Computed values

formula, space group, system, functional, remark, result
Hf0.5Zr0.5O2/SiO2/Si(001), -, Si atom (bonded to 1 H at 1.72 Å and 4 Si at 2.33 to 2.52 Å; bonded to the added H; 7.4 Å into the Si from the Si/SiO2 interface at the channel's upper face) at interstitial H (charge -1; 7.4 Å into the Si from the Si/SiO2 interface at the channel's lower face) in a stack, r2SCAN ΔSCF on HSE06 geometries, atoms' shifts narrowly missed their lab check; one small model of the interface; the frozen core made Si's shifts 12% too large in test molecules, core-level Si 2p binding-energy shift (relative to the mean line inside the Si without the defect) -0.44 eV
a-InZnO (In:Zn = 5:1), -, "In atom (bonded to 6 O; 3.58 Å from the defect) at an O vacancy (charge +2; the missing O was bonded to 4 In; nearest metals In at 1.8 Å, In at 2.4 Å, In at 2.9 Å, In at 3.0 Å and Zn at 3.2 Å)", HSE06 on r2SCAN geometries, "such values missed their lab check, which had only other elements; a learned potential made the glass", quadrupole coupling C_Q of ¹¹⁵In -216 MHz
H-decorated V_O near the interface of amorphous Al2O3 on SnO(001), -, 2.7 Å into the SnO from interface 1, HSE06+D3(BJ), one site in one model; includes a wider rearrangement of the stack; the passivant doesn't stay bonded at the defect; not checked against measurements, binding energy (positive if bound) relative to a free H atom (charge +2 before and after) 2.09 eV
the transition state of the gas-phase abstraction Rh(cod)Cp + F → Rh(cyclo[CH2CH2CHCHCH2CHCHCH])Cp + HF, -, "doublet path; cod: 1,5-cyclooctadiene", ωB97X-D3(BJ), -, C-H distance (breaking bond) 1.30 Å; C-H Mayer bond order (breaking bond) 0.57; F-H distance (forming bond) 1.25 Å; F-H Mayer bond order (forming bond) 0.37
WSi2, I4/mmm, "S migration by the interstitial mechanism, at the highest saddle for diffusion in three dimensions, S next to 4 Si and 2 W", r²SCAN, -, shortest S-Si distance 2.10 Å; shortest S-W distance 2.51 Å; distance of S from the nearest ideal Si site 1.54 Å; length of S's hop 1.75 Å
"Rh_5 cluster on α-cristobalite SiO2(101) (2.4 OSiMe3/nm², 2.4 OH/nm²)", -, -, r2SCAN+rVV10, "this method missed its lab check; reactions weren't searched for, so a lower one may exist", "energy of a form that breaks surface bonds, relative to the lowest intact form -0.83 eV"
ferroelectric orthorhombic hafnia, -, "W at the Hf position, charge -3, spin 1/2, about C1 symmetry, nucleus: Hf with 7 O at 2.03 to 2.28 Å, 3.04 Å from the atom with the most spin", HSE, the electron may be partly the host's own, net spin on the atom (in its Voronoi cell) -0.004 electrons; net d spin on the atom (in its PAW sphere) -0.004 electrons
gas-phase silylation reaction Nb(CH3)3Cl2 + Si2H6 → Nb(SiH3)(CH3)2Cl2 + SiH3CH3, -, -, ωB97X-D3(BJ), -, Nb-Si distance (new bond in the first product) 2.55 Å; Nb-Si Mayer bond order (new bond in the first product) 0.98; Hirshfeld charge on the Nb in the first product 0.66 e; Si-C distance (new bond in the second product) 1.87 Å; Si-C Mayer bond order (new bond in the second product) 1.10; Hirshfeld charge on the Si in the second product 0.31 e
"In-Ga-Zn oxide (amorphous, 3:2:1 metal atomic ratio)", -, "Ga atom (bonded to 3 O and 1 H; to 4 O without the defect; 1.79 Å from the defect) at an O vacancy holding one H (charge +1; as H on metal; the missing O was bonded to 2 In and 2 Ga; nearest metals Ga at 1.8 Å, Ga at 2.1 Å, In at 2.5 Å, In at 2.6 Å and In at 3.6 Å)", r²SCAN, "not checked against measurements; a learned potential made the glass; without the cell's charged background, about 0.2 eV higher per unit of positive charge; with the core hole its sign may differ", initial-state Ga 1s binding-energy shift (relative to its element's mean in the defect-free film) 0.62 eV; initial-state Ga 1s binding-energy shift (relative to the same atom without the defect) 0.37 eV
bixbyite yttria, -, "Hf at the Y position, charge 0, spin 1/2, on the Y site with 6 O at a mean 2.28 Å, about C1 symmetry, nucleus: Y with 6 O at 2.23 to 2.43 Å, with the most spin", HSE, "hardly checked against measurements for such a metal; the orbital term is left out, and may be large; the isotropic part lacks core polarization", principal ⁸⁹Y hyperfine value (smallest in size) -32.0 MHz; principal ⁸⁹Y hyperfine value (middle in size) -33.4 MHz; principal ⁸⁹Y hyperfine value (largest in size) -43.2 MHz
OsSi, Pm-3m, "free-standing 0.76 nm thick (111) film, 9 atomic layers, both faces Si-terminated", PBEsol on rescaled r2SCAN geometries, not checked against measurements, "excess energy over the bulk crystal (0 K, surplus atoms referred to diamond Si) 0.341 eV/atom; excess energy per nominal surface area (0 K, surplus atoms referred to diamond Si) 1.64 J/m²"
gas-phase proton-transfer reaction SiCl3OH + H2O → SiCl2(OH)2 + HCl, -, -, PBE0-D3(BJ)//ωB97X-D3(BJ), "the same calculation in ωB97M-V missed its lab check on activation energies; part of the path wasn't followed, so the barrier may be higher", "activation enthalpy at 298 K (from separated reactants, singlet path) 60.7 kJ/mol"
amorphous In-Zn oxide (In:Zn = 1:1), -, "O atom (bonded to 4 Zn at 1.94 to 2.03 Å), defect-free, quenched sample 6", r2SCAN with semicore states, such values missed their lab check; a learned potential made the glass, quadrupole coupling C_Q of ¹⁷O 2.82 MHz
m-zirconium dioxide, -, "complex of C at the O position and Al at the Zr position, in its lowest form at each charge", r²SCAN, not checked against measurements, transition level above valence band (+3/+2) 2.28 eV; pressure coefficient of the transition level's height above the valence band (+3/+2) -8 meV/GPa; pressure coefficient of the transition level's depth below the conduction band (+3/+2) 9 meV/GPa
bond cleavage in AlCl3* yielding AlCl2* and Cl* on the Al/Ir-terminated (110) facet of IrAl decorated with Ir adatoms at 15.6 nm⁻², -, 1.02 nm² cell, harmonic transition-state theory on RPBE//rev-vdW-DF2, "may be too fast, as any rise to the separated fragments isn't counted", log10 of the reaction probability per collision from the gas (300 °C) 0.0
gas-phase proton-transfer reaction ZrCl3F + HF → ZrCl2F2 + HCl, -, -, ωB97X-D3(BJ), -, Zr-F distance (new bond in the first product) 1.89 Å; Zr-F Mayer bond order (new bond in the first product) 0.96; Hirshfeld charge on the Zr in the first product 0.85 e; H-Cl distance (new bond in the second product) 1.28 Å; H-Cl Mayer bond order (new bond in the second product) 0.99
bare alpha-Al2O3 (0001), -, "C atom (bonded to H and 2 C; one of 4 alike) of intact adsorbed benzotriazole, coverage 0.73 per nm²", r2SCAN ΔSCF on r2SCAN+rVV10 geometries, not checked against measurements, "initial-state part of the C 1s shift (relative to C bonded to H and 2 C in gaseous benzotriazole, a mean over 4 such atoms) 0.34 eV"
pristine (110) surface of rutile SnO2, -, "ordered monolayer of the thiol C6H5F9S (R-SH → RS* + H*, R = 1H,1H,2H,2H-perfluorohexyl, H* on a surface anion), 2.33 molecules per nm², 1 per cell", optB88-vdW on rev-vdW-DF2 geometries, not checked against measurements; sensitive to the slab's thickness, "reaction energy per molecule (from the uncoated surface and the gas, negative if favourable) -2.62 eV"
C, Fd-3m, "As on C's site next to interstitial C, in its lowest form at each charge", HSE, -, lowest principal value of the elastic dipole (positive if it expands the crystal) (charge 0) 36.7 eV; middle principal value of the elastic dipole (positive if it expands the crystal) (charge 0) 48.9 eV; highest principal value of the elastic dipole (positive if it expands the crystal) (charge 0) 96.2 eV
"Ge-H bond breaking of GeH2(SiH3)-H, modeling SiGe, by water with the help of NH3 in aqueous medium", -, "3 further explicit waters, etchant at 1 mol/L, direct path with no adduct", PBE0-D3(BJ)/SMD//B3LYP-D4, this method missed its lab check; the change with temperature is unreliable; ωB97M-V's barriers for Ge and SiGe are far above those from measured etch rates, "log10 of the Eyring rate per bond in s⁻¹ (80 °C, 1 mol/L of etchant) -8.6"
gas-phase ligand exchange Rh(EtCp)(cod) + AlCl3 → Rh(cod)Cl + Al(EtCp)Cl2, -, "cod: 1,5-cyclooctadiene", transition-state theory with Eckart tunneling on ωB97M-V//ωB97X-D3(BJ), "not checked against measurements; in ωB97M-V at 300 °C it's limited by the products' separation, so only an upper bound; overstated, as the saddle lies below the reactants", "log10 of the rate constant in cm³ molecule⁻¹ s⁻¹ (100 °C, high-pressure limit) -26.2; log10 of the rate constant in cm³ molecule⁻¹ s⁻¹ (200 °C, high-pressure limit) -22.3; log10 of the rate constant in cm³ molecule⁻¹ s⁻¹ (300 °C, high-pressure limit) -19.7; log10 of the rate constant in cm³ molecule⁻¹ s⁻¹ (400 °C, high-pressure limit) -18.0"
"In-Ga-Zn oxide (amorphous, 2:3:1 metal atomic ratio)", -, "Ga atom (with a share of the trapped electrons; neighbours O at 1.93, 1.95 and 1.99 Å; nearest metal Zn at 2.51 Å; 1.77 Å from the defect) at an O vacancy with one H 3.9 Å away (charge -1; as H on metal; the missing O was bonded to 1 In, 2 Ga and 1 Zn; the metals nearest to the vacant site are Zn at 1.5 Å, Ga at 1.8 Å, Ga at 2.1 Å, Zn at 2.6 Å and In at 3.6 Å)", HSE06 ΔSCF on r2SCAN geometries, "not checked against measurements; a learned potential made the glass; metals trap two of the electrons, and in HSE06 such forms are almost never as stable as charge +1; without the cell's charged background, about 0.2 eV higher per unit of positive charge", core-level Ga 2p binding-energy shift (relative to its element's mean in the defect-free film) -1.07 eV
cobalt (Co), Fm-3m, "in tension along [111], other stresses relaxed", GGA-PBEsol, -, "lowest phonon frequency (over a small supercell's wavevectors without the translations, negative if imaginary, at 7.5% tensile strain) 1.94 THz; lowest phonon frequency (over a small supercell's wavevectors without the translations, negative if imaginary, at 10% tensile strain) 0.59 THz"
gaseous TiF(OH), -, name: fluoro(hydroxo)titanium, G0W0@ωB97X-D3(BJ)//ωB97X-D3(BJ), not checked against measurements, "binding energy of occupied level 1 (counted from the highest, with levels of like energy grouped) 7.3 eV; binding energy of occupied level 2 (counted from the highest, with levels of like energy grouped) 8.8 eV; binding energy of occupied level 3 (counted from the highest, with levels of like energy grouped) 12.1 eV; binding energy of occupied level 4 (counted from the highest, with levels of like energy grouped) 13.9 eV; binding energy of occupied level 5 (counted from the highest, with levels of like energy grouped) 14.3 eV; binding energy of occupied level 6 (counted from the highest, with levels of like energy grouped) 17.0 eV"
Al substituting for Ru at the Σ3 (111)[1-10] symmetric tilt grain boundary in RuAl with the CsCl structure, -, one antisite atom per 0.62 nm², RPBE, not checked against measurements, segregation energy from a substitutional site in bulk RuAl (negative if bound) (most stable site) -0.44 eV
the gas-phase protolysis HfH2(CH3O)2 + H2 → HfH3(CH3O) + CH3OH, -, -, PBE0-D3(BJ)//ωB97X-D3(BJ), the same calculation in ωB97M-V missed its lab check on activation energies; the saddle lies below the separated products, "activation enthalpy at 298 K (from separated reactants, singlet path) 126.7 kJ/mol"
gas-phase abstraction Ru(cod)(CO)3 + H → Ru(cyclo[CH2CH2CHCHCH2CHCHCH])(CO)3 + H2, -, "cod: 1,5-cyclooctadiene", ωB97X-D3(BJ), -, reaction entropy at 298 K and 1 bar 25.0 J/(mol K); zero-point contribution to the reaction enthalpy -10.0 kJ/mol
product complex of the gas-phase protolysis Rh(hfac)(CO)2 + CH3CH(CH3)OH → Rh(CH3CH(CH3)O)(CO)2 + Hhfac, -, "singlet; Hhfac: hexafluoroacetylacetone (enol), hfac: hexafluoroacetylacetonate", ωB97X-D3(BJ), -, H-O distance (bond that the reaction forms) 1.00 Å; H-O Mayer bond order (bond that the reaction forms) 0.87
diamond-cubic Ge, Fd-3m, "Cu on Ge's site, at the measured lattice, charge 0, spin 1/2, about Cs symmetry, nucleus: Ge with 1 Cu at 2.30 Å and 3 Ge at 2.45 Å, 2.3 Å from the atom with the most spin", HSE, "probably depends on the cell's size; sensitive to the k-mesh; rough, as it's sensitive to the k-mesh; the isotropic part lacks core polarization", isotropic ⁷³Ge hyperfine coupling a 4.99 MHz; axial ⁷³Ge hyperfine coupling b (A∥ = a + 2b) 0.23 MHz
Mn on the Si site at the (111) twin boundary in MnP-type NiSi, -, 2.63 solute atoms per nm², PBEsol + Landauer transport, the same calculation in r2SCAN missed its lab check on pure metals' clean boundaries; the solute hardly binds there; the solute's site lies off the boundary plane; the solute changed the boundary's structure; what a magnetic solute adds depends strongly on the functional; may not be converged, specific resistance added to the clean boundary's 0.29 fΩ m²; specific resistance 1.76 fΩ m²; mean electron reflection probability 52.2 %; Landauer conductance per area 0.2965 ×10¹⁵ S/m²
gas-phase ligand exchange MoHCp(CO)3 + Zn(C2H5)2 → Mo(C2H5)Cp(CO)3 + ZnH(C2H5), -, -, ωB97X-D3(BJ), -, Mo-H distance (reacting bond in the first reactant) 1.70 Å; Mo-H Mayer bond order (reacting bond in the first reactant) 0.72; Hirshfeld charge on the Mo in the first reactant 0.30 e; Zn-C distance (reacting bond in the second reactant) 1.96 Å; Zn-C Mayer bond order (reacting bond in the second reactant) 0.97; Hirshfeld charge on the Zn in the second reactant 0.48 e
a-GaZnO (Ga:Zn = 2:1), -, "Ga atom (neighbours O at 1.81, 1.82 and 1.86 Å; H at 1.67 Å; nearest metal Ga at 3.12 Å; 1.67 Å from the defect) at an O vacancy holding two H (charge 0; as two H on metals; the missing O was bonded to 3 Ga; nearest metals Ga at 1.8 Å, Ga at 2.1 Å, Ga at 2.2 Å, Zn at 3.4 Å and Ga at 3.5 Å)", HSE06 ΔSCF on r2SCAN geometries, not checked against measurements; a learned potential made the glass, core-level Ga 2p binding-energy shift (relative to its element's mean in the defect-free film) 0.45 eV